At the DFT-r2SCAN level, tetragonal Sc₃Rh₂Pt in P4/mmm shows a density of states within about 0.4 eV of the Fermi energy of 0.462 states/eV per atom.
At the DFT (LDA) level, tetragonal Ca₂CoPt₃Si₄ in P-4m2 shows a density of states within about 0.4 eV of the Fermi energy of 0.501 states/eV per atom, a spin polarization near the Fermi level of 0.40 % and a highest spin moment of any atom of 0.464 μB.
At the DFT-HSE06 level, the rhombohedral GaAl₄N₂As₃ (11-20) surface in R3m (slab thickness = 5.5 Å) (remark: doubtful: the cells may differ in a second way, such as a distortion that only some of them made, so their differences needn't come from the stated change) shows an E_vac − E_VBM of 5.57 eV.
According to DFT-HSE06, La2Pd2O5 in P42/m has a computed E_g (direct) of 3.006 eV.
According to DFT-r2SCAN, hexagonal Mg₄IrPtSi₂ in P-6m2 has a formation energy of -0.68 eV atom⁻¹.
At the DFT (LDA) level, the L12 NbRu₃ (3 1 1) surface (slab thickness = 4.6 Å) shows a density of states within about 0.2 eV of the Fermi energy of 1.318 states/eV per atom.
According to DFT-r2SCAN, a Hf atom occupying a Ta lattice site (next to 4 Nb and 4 Ta) in tetragonal Ta₃Nb₂ in I4/mmm (1-in-15 replacement) has a density of states within about 0.4 eV of the Fermi energy of 1.336 states/eV per atom.
At the optB88-vdW level, a neutral missing Ca atom in hexagonal Na₃Ca₃InP₄ in P6₃mc (vs. pure elements, 44 atoms/cell) (remark: doubtful: it includes the strain energy of another functional's geometry) shows an E_form of 4.01 eV.
At the DFT-r2SCAN level, Ba4Y4SbAs3 in Amm2 shows a density of 5.314 g cm⁻³, a mean nearest-neighbour distance of 3.224 Å, an a of 6.696 Å, a unit-cell parameter b of 6.692 Å, a lattice parameter c of 17.46 Å and a mean As–neighbor distance (4 nearest neighbors) of 3.068 Å.
At the DFT (LDA) level, the (110) surface of HfZr4Zn in P4/mmm (8.9 Å film) shows a density of states within about 0.2 eV of the Fermi energy of 1.521 states/eV per atom.
According to DFT-PBEsol, Fe substituting for Ni (8-fold site) in YbNi5 in P6/mmm (1 in 30) (remark: doubtful) has a density of states within about 0.4 eV of the Fermi energy of 2.746 states/eV per atom and a net magnetic moment of the simulation cell (spin only) of 15.96 μB.
At the r²SCAN+SOC level, monoclinic Hf₂TiC₂ in C2/m shows a density of states within about 0.2 eV of the Fermi energy of 0.344 states/eV per atom.
According to r²SCAN+D3(BJ)+SOC, a Cu atom occupying an Au lattice site (site 2 of 4) in tetragonal Pt₂PdAu₉ in P4/mmm (1-in-18 replacement) has a density of states within about 0.4 eV of the Fermi energy of 0.418 states/eV per atom.
At the MACE-MPA-0 (machine-learned potential) level, a neutral H interstitial in LuCr4Al8 in I4/mmm (26-atom cell, from the pure elements) shows an E_form of -0.23 eV.
At the DFT-r2SCAN level, the tetragonal Sn₅As₄P (0 0 1) surface in I4/mmm (slab thickness = 14.2 Å) shows a specific surface energy of 0.38 J/m2.
At the BEEF-vdW level, the hexagonal ScZrCu₄Ga₂ (11-20) surface in P-6m2 (slab thickness = 4.2 Å) shows a density of states within about 0.2 eV of the Fermi energy of 0.658 states/eV per atom.
At the PET-OMat-S (machine-learned potential) level, tetragonal Li₂CuTaTe₄ in P-42m shows a formation energy of -0.54 eV atom⁻¹.
According to DFT-r2SCAN, a Pd atom occupying a Ru lattice site in cubic RuNi₇ in Fm-3m (1-in-4 replacement) has a substitution energy of -0.28 eV.
At the DFT-PBEsol level, the orthorhombic Co₂Ni₂GeSi₃ (1 1 0) surface in Fmm2 (slab thickness = 6.6 Å) shows a density of states within about 0.2 eV of the Fermi energy of 0.639 states/eV per atom and a spin polarization near the Fermi level of -2.52 %.
At the DFT-HSE06 level, a Sb atom occupying a Cu lattice site in T′-La₂CuO₄ in I4/mmm (1-in-5 replacement) shows a substitution energy of -0.86 eV.
At the optB88-vdW level, the (001) surface of ScVSb in Pnma (12.6 Å film) (remark: doubtful: it includes the strain energy of another functional's geometry) shows a specific surface energy of 1.70 J/m2.
According to DFT-r2SCAN, SnGe2SiC2 in P1 has a formation energy of 0.54 eV atom⁻¹.
According to vdW-DF3-opt1, Li substituting for Cu in Ca2CuO3 in Immm (1 in 5) (remark: doubtful: it includes the strain energy of another functional's geometry) has a substitution energy of -1.76 eV.
According to DFT-PBEsol, a (100) slab of SrIrNiSb₂ (about 11 Å thick, orientation given in the ordered crystal's axes, with cobalt in place of the outermost iridium) has a mean nearest-neighbour distance of 2.633 Å, a height difference Δz between the highest and lowest atoms of 9.581 Å and a nearest-neighbour distance from a substitution site to the rest of the slab of 2.440 Å.